1. TiMo5PtAl (space group Pmm2), neutral Pt vacancy, 32-atom cell: GGA-PBEsol DOS within ~0.4 eV of EF 0.936 states/eV per atom
2. V2ReMoS8 (space group Pmm2), neutral H_i defect, periodic cell with 24 atoms: r²SCAN DOS within ~0.4 eV of EF 0.166 states/eV per atom
3. MgZr3N (space group Pm-3m), P substituting for N, 1 in 8: GGA-PBEsol DOS within ~0.4 eV of EF 0.594 states/eV per atom
4. SrNiCuGa (space group R3m), Ba_Sr defect, substitution level 1/8: rev-vdW-DF2 DOS within ~0.4 eV of EF 0.557 states/eV per atom
5. ordered Ta1.75Nb0.25N (space group P3m1), O_N defect (site 4 of 4), substitution level 1/16: vdW-DF3-opt1 DOS within ~0.4 eV of EF 0.442 states/eV per atom
6. Ca2Rh3Al (space group R-3m): HSE DOS within ~0.4 eV of EF 0.388 states/eV per atom
7. Sr2Cu7AgAs4 (space group Cc), well-separated dopants: HSE12s DOS within ~0.4 eV of EF 0.141 states/eV per atom
8. TiCoAl (space group I4mm), Nb_Ti defect, substitution level 1/9: TM DOS within ~0.4 eV of EF 0.927 states/eV per atom